Calculated properties

| Formula | Symmetry | Case | Method | Remark | ²⁹Si isotropic hyperfine coupling constant [MHz] | ²⁹Si anisotropic HFCC A_aniso (A∥ = A_iso + 2A_aniso) [MHz] |
|---|---|---|---|---|---|---|
| 3C-silicon carbide | F-43m | B dopant on a C site next to a B dopant on a C site, 3C polytype, charge -1, spin 1/2, about C2v symmetry, nucleus: Si with 4 C at 1.88 to 1.89 Å, 4.79 Å from the atom with the most spin, mean of 2 alike | DFT-HSE06 | the isotropic part lacks core polarization | -4.17 | -1.53 |